We ran rev-vdW-DF2 on an ordered monolayer of the carboxylic acid C19H38O2 (R-COOH → RCOO* + H*, R = octadecyl, H* on a surface anion) on bare GaN(10-10) (3.04 molecules per nm², 1 per cell) and found that its n(gauche) for the tail bonds is 0 per cell, its ⟨N_bonds⟩ (molecule–surface) is 2 per molecule and its average O–Ga bond length (molecule–surface) is 1.98 Å.
When an ordered monolayer of the phosphonic acid C11H25O4P (R-PO(OH)2 → RPO3H* + ½ H2, R = 11-hydroxyundecyl) on clean Al(111) single-crystal surface (4.15 molecules per nm², 2 per cell) is calculated with rev-vdW-DF2, the n(gauche) for the tail bonds is 0 per cell, the ⟨N_bonds⟩ (molecule–surface) is 2 per molecule and the average O–Al bond length (molecule–surface) is 1.94 Å.
When an ordered monolayer of the phosphonic acid C11H23O3P (R-PO(OH)2 → RPO3H* + H*, R = undec-10-enyl, H* on a surface anion) on bare anatase TiO2(101) (5.17 molecules per nm², 2 per cell) is calculated with rev-vdW-DF2 (remark: protons moved, so the layer isn't quite the equation's product), the n(gauche) for the tail bonds is 0 per cell, the ⟨N_bonds⟩ (molecule–surface) is 1 per molecule and the average O–Ti bond length (molecule–surface) is 2.07 Å.
When an ordered monolayer of the sulfonic acid C12H26O3S (R-SO3H → RSO3* + ½ H2, R = dodecyl) on bare RuAl(110) (3.19 molecules per nm², 2 per cell) is calculated with rev-vdW-DF2 (remark: r2SCAN+rVV10's magnetism here may be an artefact), the n(gauche) for the tail bonds is 0 per cell, the ⟨N_bonds⟩ (molecule–surface) is 2.5 per molecule, the average O–Ru bond length (molecule–surface) is 2.21 Å and the adsorbate–surface O–Al bond length is 1.97 Å.
We ran rev-vdW-DF2 on an ordered monolayer of the alcohol C10H5F17O (R-OH → RO* + H*, R = 1H,1H,2H,2H-perfluorodecyl, H* on a surface anion) on pristine AlN(10-10) (2.59 molecules per nm², 2 per cell) and found that its n(gauche) for the tail bonds is 2 per cell, its ⟨N_bonds⟩ (molecule–surface) is 1.5 per molecule, its average O–Al bond length (molecule–surface) is 1.75 Å and its adsorbate–surface F–Al bond length is 2.07 Å.
We ran rev-vdW-DF2 on an ordered monolayer of the thiol C12H26S (R-SH → RS* + ½ H2, R = dodecyl) on bare Ti(0001) (4.49 molecules per nm², 1 per cell) (remark: r2SCAN+rVV10's magnetism here may be an artefact; without spin, though the layer may be magnetic) and found that its n(gauche) for the tail bonds is 0 per cell, its ⟨N_bonds⟩ (molecule–surface) is 3 per molecule and its average S–Ti bond length (molecule–surface) is 2.42 Å.
We ran rev-vdW-DF2 on an ordered monolayer of the thiol C11H22S (R-SH → RS* + ½ H2, R = undec-10-enyl) on pristine TiN(100) (3.74 molecules per nm², 1 per cell) and found that its n(gauche) for the tail bonds is 0 per cell, its ⟨N_bonds⟩ (molecule–surface) is 2 per molecule and its average S–Ti bond length (molecule–surface) is 2.63 Å.
When an ordered monolayer of the amine C18H39N (R-NH2 → RNH2*, R = octadecyl) on pristine ZrN(100) (3.18 molecules per nm², 1 per cell) is calculated with rev-vdW-DF2, the n(gauche) for the tail bonds is 0 per cell, the ⟨N_bonds⟩ (molecule–surface) is 1 per molecule and the adsorbate–surface N–Zr bond length is 2.45 Å.
We ran rev-vdW-DF2 on an ordered monolayer of the thiol C11H22S (R-SH → RS* + ½ H2, R = undec-10-enyl) on clean Au(111) single-crystal surface (4.58 molecules per nm², 1 per cell) (remark: without the metal adatoms that real thiolates bind; without the herringbone reconstruction) and found that its n(gauche) for the tail bonds is 0 per cell, its ⟨N_bonds⟩ (molecule–surface) is 2 per molecule and its average S–Au bond length (molecule–surface) is 2.49 Å.
We ran rev-vdW-DF2 on an ordered monolayer of the silanetriol C11H27NO3Si (O-H* + R-Si(OH)3 → O-Si(OH)2R* + H2O, R = 11-aminoundecyl) on (0001) face of 4H-SiC fully covered with OH, one on each surface Si atom (4.88 molecules per nm², 2 per cell) (remark: on the hexagonally stacked one of this polytype's two terraces; the silanes aren't cross-linked) and found that its n(gauche) for the tail bonds is 0 per cell, its ⟨N_bonds⟩ (molecule–surface) is 1 per molecule and its average Si–O bond length (molecule–surface) is 1.65 Å.